Simulation summary

LDA gives orthorhombic CsTiSSe (No. 25) an average DOS within approximately ±0.2 eV of the Fermi level of 0.814 states/eV per atom, an average Fermi velocity of 1.421 10⁵ m/s, a spin polarization near the Fermi level of 61.00 % and a maximum atom-resolved spin moment of 0.618 μB.
rSCAN gives Co2Ag2AlAs (P3m1) (+4.5% uniaxial strain along [0001]) an average DOS within approximately ±0.2 eV of the Fermi level of 0.580 states/eV per atom, a spin polarization near the Fermi level of -36.68 % and a maximum atom-resolved spin moment of 1.434 μB.
GGA-PBEsol gives La2CoO4 (I4/mmm) (+2.4% biaxial strain in the (001) plane, other dimensions held) an average DOS within approximately ±0.2 eV of the Fermi level of 0.455 states/eV per atom, a spin polarization near the Fermi level of -59.72 %, a maximum atom-resolved spin moment of 1.527 μB, an energy relative to the unstrained structure of 15.30 meV/atom and a mean in-plane stress (negative in compression) of 7.590 GPa. Experiment gives unstrained La2CoO4 (phase not stated) an ordered moment of 2.9 μB (single crystal, for Co, same in both magnetic phases, not corrected for zero-point reduction, neutron diffraction).
GGA-PBEsol predicts that orthorhombic Ti$_2$Nb$_2$Si$_3$Ge (No. 25) has an average DOS within approximately ±0.2 eV of the Fermi level of 0.506 states/eV per atom.
vdW-DF-C09 predicts that 1T-NbTe$_2$ (No. 164) has an average DOS within approximately ±0.2 eV of the Fermi level of 0.673 states/eV per atom and an average Fermi velocity of 4.387 10⁵ m/s.
r²SCAN predicts that hcp Hf (No. 194) (external pressure of 4.5 GPa) has an average DOS within approximately ±0.2 eV of the Fermi level of 0.655 states/eV per atom and an average Fermi velocity of 4.278 10⁵ m/s.
PW91 predicts that orthorhombic PtCu (No. 65) (remark: doubtful) has an average DOS within approximately ±0.2 eV of the Fermi level of 0.450 states/eV per atom.
GGA-PBE predicts that rhombohedral AsMn$_2$SbO$_6$ (No. 160) (+3% (0001) biaxial strain) has an average DOS within approximately ±0.2 eV of the Fermi level of 0.160 states/eV per atom, a spin polarization near the Fermi level of 100 %, a maximum atom-resolved spin moment of 3.756 μB and a mean in-plane stress (negative in compression) of 6.432 GPa.
LDA (VWN) predicts that orthorhombic TiSi (No. 65) (-2.4% [001] uniaxial strain, lateral dimensions fixed) has an average DOS within approximately ±0.2 eV of the Fermi level of 0.603 states/eV per atom.
GGA-PBEsol predicts that hexagonal ZrReS$_4$ (No. 187) has an average DOS within approximately ±0.2 eV of the Fermi level of 0.575 states/eV per atom and a maximum atom-resolved spin moment of 0.000 μB.
LDA gives orthorhombic MnSnBi (No. 69) (-1.5% (010) biaxial strain) an average DOS within approximately ±0.2 eV of the Fermi level of 0.595 states/eV per atom, a spin polarization near the Fermi level of -10.31 %, a maximum atom-resolved spin moment of 3.254 μB, an energy relative to the unstrained structure of 3.899 meV/atom and a mean in-plane stress (negative in compression) of -1.954 GPa.
rev-vdW-DF2 predicts that trigonal HfZrTiN$_3$ (No. 156) (+1% [0001] uniaxial strain, lateral dimensions fixed) has an average DOS within approximately ±0.2 eV of the Fermi level of 0.359 states/eV per atom.